{"formula": "trigonal ordered BeZnS1.25Se0.75", "sg": "P3m1, #156", "xc": "PET-MAD-S 1.6 (machine-learned potential)", "GH [GPa]": 43.14, "modulus of elasticity (Hill average) [GPa]": 109.1, "elastic stiffness constant C11 [GPa]": 135.0, "elastic stiffness constant C12 [GPa]": 52.57, "elastic stiffness constant C13 [GPa]": 39.06, "elastic stiffness constant C33 [GPa]": 165.8}
{"formula": "trigonal Hg3Mg3Se5Te", "sg": "P3m1, #156", "xc": "DFT (PBEsol)", "GH [GPa]": 13.57, "modulus of elasticity (Hill average) [GPa]": 37.10, "elastic stiffness constant C11 [GPa]": 71.00, "elastic stiffness constant C12 [GPa]": 38.98, "elastic stiffness constant C13 [GPa]": 32.36, "elastic stiffness constant C33 [GPa]": 69.98}
{"formula": "Rh6Cu3Sn2Si", "sg": "Immm", "xc": "PET-OMat-S (machine-learned potential)", "GH [GPa]": 66.46, "modulus of elasticity (Hill average) [GPa]": 178.2, "highest zone-center phonon frequency of the computed cell [1/cm]": 308.1, "excess enthalpy over a mechanical mixture of Fm-3m Rh2CuSi and Fm-3m Rh2CuSn [meV per atom]": -4.130, "Poisson's ratio (Voigt–Reuss–Hill average)": 0.341, "polycrystalline longitudinal sound velocity [km/s]": 5.137}
{"formula": "MnZnCo2Se4", "sg": "P-42m", "xc": "MACE-MPA-0 (machine-learned potential)", "remark": "doubtful: it relaxed to a cell whose proportions differ from the given one's by over 8%", "GH [GPa]": 15.31, "modulus of elasticity (Hill average) [GPa]": 39.36, "highest zone-center phonon frequency of the computed cell [1/cm]": 214.2, "excess enthalpy over a mechanical mixture of P-43m MnCo3Se4 and P-43m MnZn3Se4 [meV per atom]": 52.25, "Poisson's ratio (Voigt–Reuss–Hill average)": 0.286, "polycrystalline longitudinal sound velocity [km/s]": 3.036}
{"formula": "orthorhombic NbTa2HfC4", "sg": "Pmm2, #25", "xc": "PET-OMAD-S (machine-learned potential)", "GH [GPa]": 156.9, "modulus of elasticity (Hill average) [GPa]": 396.6, "Poisson's ratio (Voigt–Reuss–Hill average)": 0.264, "polycrystalline longitudinal sound velocity [km/s]": 6.234, "transverse acoustic velocity vT in polycrystalline form [km/s]": 3.532, "Debye temperature derived from elastic moduli [K]": 522.0}
{"formula": "tetragonal cadmium selenide (CdSe)", "sg": "P4_2/mnm, #136", "xc": "DFT (PBEsol)", "GH [GPa]": 7.67, "modulus of elasticity (Hill average) [GPa]": 21.82, "elastic stiffness constant C11 [GPa]": 48.51, "elastic stiffness constant C12 [GPa]": 45.70, "elastic stiffness constant C13 [GPa]": 41.68, "experimental value": "CdSe (P63mc): shear modulus = 15.3 GPa, Young's modulus = 50 GPa"}
{"formula": "LiCu2VSe2S2", "sg": "P2", "xc": "DFT-LDA", "GH [GPa]": 12.95, "modulus of elasticity (Hill average) [GPa]": 34.03, "highest zone-center phonon frequency of the computed cell [1/cm]": 483.2, "excess enthalpy over a mechanical mixture of P-42m LiCu2VSe4 and P-42m LiCu2VS4 [meV per atom]": -3.858, "Poisson's ratio (Voigt–Reuss–Hill average)": 0.314, "polycrystalline longitudinal sound velocity [km/s]": 3.412}
{"formula": "tetragonal tantalum arsenide (TaAs)", "sg": "I4_1md, #109", "case": "P = 12 GPa", "xc": "DFT (PBEsol)", "GH [GPa]": 112.7, "modulus of elasticity (Hill average) [GPa]": 292.6, "elastic stiffness constant C11 [GPa]": 373.0, "elastic stiffness constant C12 [GPa]": 220.3, "elastic stiffness constant C13 [GPa]": 175.9, "elastic stiffness constant C33 [GPa]": 309.8}
{"formula": "Cs2K2OIBr", "sg": "I4mm", "xc": "MACE-MPA-0 (machine-learned potential)", "GH [GPa]": 4.28, "modulus of elasticity (Hill average) [GPa]": 11.38, "elastic stiffness constant C11 [GPa]": 24.73, "elastic stiffness constant C12 [GPa]": 9.07, "elastic stiffness constant C13 [GPa]": 4.12, "elastic stiffness constant C33 [GPa]": 18.76}
{"formula": "ScRuCo2C", "sg": "P4/mmm", "xc": "HSE06 hybrid DFT", "remark": "doubtful", "GH [GPa]": 89.74, "modulus of elasticity (Hill average) [GPa]": 229.8, "elastic stiffness constant C11 [GPa]": 307.9, "elastic stiffness constant C12 [GPa]": 121.4, "elastic stiffness constant C13 [GPa]": 69.68, "elastic stiffness constant C33 [GPa]": 439.9}
{"formula": "cubic BiNi2", "sg": "Fd-3m, #227", "xc": "SevenNet-0 (machine-learned potential)", "GH [GPa]": 5.34, "modulus of elasticity (Hill average) [GPa]": 15.76, "elastic stiffness constant C11 [GPa]": 113.5, "elastic stiffness constant C12 [GPa]": 100.9, "elastic stiffness constant C44 [GPa]": 4.78, "Poisson's ratio (Voigt–Reuss–Hill average)": 0.475}
{"formula": "trigonal Ga5ScN6", "sg": "P3m1, #156", "xc": "PET-MAD-S 1.6 (machine-learned potential)", "GH [GPa]": 82.45, "modulus of elasticity (Hill average) [GPa]": 214.0, "elastic stiffness constant C11 [GPa]": 313.8, "elastic stiffness constant C12 [GPa]": 117.1, "elastic stiffness constant C13 [GPa]": 97.60, "elastic stiffness constant C33 [GPa]": 336.4}
{"formula": "ScInY2N4", "sg": "C2/m", "xc": "PET-OMat-S (machine-learned potential)", "GH [GPa]": 98.70, "modulus of elasticity (Hill average) [GPa]": 247.1, "Poisson's ratio (Voigt–Reuss–Hill average)": 0.252, "polycrystalline longitudinal sound velocity [km/s]": 7.010, "transverse acoustic velocity vT in polycrystalline form [km/s]": 4.038, "Debye temperature derived from elastic moduli [K]": 560.7}
{"formula": "monoclinic GaNa4I2Cl3", "sg": "Cm, #8", "xc": "PET-MAD-S 1.6 (machine-learned potential)", "GH [GPa]": 10.91, "modulus of elasticity (Hill average) [GPa]": 27.72, "highest zone-center phonon frequency of the computed cell [1/cm]": 195.3, "excess enthalpy over a mechanical mixture of C2/m Na4GaI5 and C2/m Na4GaCl5 [meV per atom]": 26.01, "Poisson's ratio (Voigt–Reuss–Hill average)": 0.270, "polycrystalline longitudinal sound velocity [km/s]": 3.312}
{"formula": "tetragonal AuSr2Sb", "sg": "P4/mmm, #123", "xc": "PET-OMat-S (machine-learned potential)", "GH [GPa]": 20.03, "modulus of elasticity (Hill average) [GPa]": 50.63, "elastic stiffness constant C11 [GPa]": 61.50, "elastic stiffness constant C12 [GPa]": 23.98, "elastic stiffness constant C13 [GPa]": 23.12, "elastic stiffness constant C33 [GPa]": 58.05}
{"formula": "hexagonal In3Cu3Pd2", "sg": "P-62m, #189", "xc": "PET-OMat-S (machine-learned potential)", "remark": "doubtful: it relaxed to a cell whose proportions differ from the given one's by over 8%", "GH [GPa]": 21.52, "modulus of elasticity (Hill average) [GPa]": 60.11, "elastic stiffness constant C11 [GPa]": 124.0, "elastic stiffness constant C12 [GPa]": 86.59, "elastic stiffness constant C13 [GPa]": 90.69, "elastic stiffness constant C33 [GPa]": 99.62}
{"formula": "tetragonal ordered SnSi1.5Ge0.5C2", "sg": "I-4m2, #119", "xc": "MACE-MPA-0 (machine-learned potential)", "GH [GPa]": 58.54, "modulus of elasticity (Hill average) [GPa]": 153.1, "elastic stiffness constant C11 [GPa]": 219.0, "elastic stiffness constant C12 [GPa]": 55.66, "elastic stiffness constant C13 [GPa]": 111.8, "elastic stiffness constant C33 [GPa]": 201.9}
{"formula": "cubic GaAuScLi", "sg": "F-43m, #216", "xc": "PET-MAD-S 1.6 (machine-learned potential)", "GH [GPa]": 35.36, "modulus of elasticity (Hill average) [GPa]": 94.16, "elastic stiffness constant C11 [GPa]": 112.0, "elastic stiffness constant C12 [GPa]": 83.48, "elastic stiffness constant C44 [GPa]": 63.81, "Poisson's ratio (Voigt–Reuss–Hill average)": 0.331}
{"formula": "LaW2Al4", "sg": "I4/mmm", "xc": "MACE-MPA-0 (machine-learned potential)", "GH [GPa]": 74.01, "modulus of elasticity (Hill average) [GPa]": 190.1, "elastic stiffness constant C11 [GPa]": 218.9, "elastic stiffness constant C12 [GPa]": 99.94, "elastic stiffness constant C13 [GPa]": 89.13, "elastic stiffness constant C33 [GPa]": 350.6}
{"formula": "Sc3Pd2Ru", "sg": "P4/mmm", "xc": "MACE-MPA-0 (machine-learned potential)", "GH [GPa]": 46.92, "modulus of elasticity (Hill average) [GPa]": 123.8, "elastic stiffness constant C11 [GPa]": 189.3, "elastic stiffness constant C12 [GPa]": 75.50, "elastic stiffness constant C13 [GPa]": 85.66, "elastic stiffness constant C33 [GPa]": 155.1}
{"formula": "trigonal BiNbBaO6", "sg": "P312, #149", "xc": "PET-MAD-S 1.6+D3(BJ) (machine-learned potential)", "GH [GPa]": 31.46, "modulus of elasticity (Hill average) [GPa]": 83.98, "elastic stiffness constant C11 [GPa]": 181.2, "elastic stiffness constant C12 [GPa]": 105.3, "elastic stiffness constant C13 [GPa]": 48.83, "elastic stiffness constant C33 [GPa]": 84.16}
{"formula": "CdSnO3", "sg": "R3c", "xc": "PET-OMAD-S (machine-learned potential)", "GH [GPa]": 73.58, "modulus of elasticity (Hill average) [GPa]": 191.4, "elastic stiffness constant C11 [GPa]": 291.1, "elastic stiffness constant C12 [GPa]": 140.7, "elastic stiffness constant C13 [GPa]": 99.94, "elastic stiffness constant C33 [GPa]": 210.5}
{"formula": "trigonal Mg2SeCl2", "sg": "P-3m1, #164", "xc": "rev-vdW-DF2", "GH [GPa]": 16.99, "modulus of elasticity (Hill average) [GPa]": 42.84, "elastic stiffness constant C11 [GPa]": 87.88, "elastic stiffness constant C12 [GPa]": 22.41, "elastic stiffness constant C13 [GPa]": 11.25}
{"formula": "tetragonal ordered Sc0.25In0.25Al0.5N", "sg": "P-4m2, #115", "xc": "SevenNet-0 (machine-learned potential)", "GH [GPa]": 70.77, "modulus of elasticity (Hill average) [GPa]": 185.9, "elastic stiffness constant C11 [GPa]": 284.8, "elastic stiffness constant C12 [GPa]": 69.94, "elastic stiffness constant C13 [GPa]": 137.4, "elastic stiffness constant C33 [GPa]": 233.3}